First-principles data

Compound	Case	Functional	Remark	Lower bound on the orders of magnitude by which uptake is faster on Mo(110) than on SiOCH at 250 °C	Lower bound on the orders of magnitude by which uptake is faster on Mo(110) than on SiOCH at 350 °C	Upper limit of the common logarithm of the uptake rate on Mo(110) divided by that on SiOCH, 250 °C	Upper limit of the common logarithm of the uptake rate on Mo(110) divided by that on SiOCH, 350 °C
bare Mo(110) surface versus a methylated amorphous SiO2 surface used to model SiOCH, with 2.8 Si-CH3 and 1.4 OH per nm²	initial uptake of tricarbonyl(2,3-dimethylbutadiene)ruthenium with no inhibitor, p_precursor = 10 Pa	transition-state theory on optB88-vdW//r²SCAN+rVV10 (no better than guessing on published processes)	r2SCAN+rVV10 missed its lab check on sticking probabilities; first steps on ideal surfaces, not a film's selectivity; one patch of a glass that a learned potential made; the limits are for a further step that takes 1 s or no time; the slab may have a lower form; this approach missed its lab check on selectivity; uptake on Mo(110) may be too high; uptake on SiOCH may be too low	9.7	9.2	11.5	11.7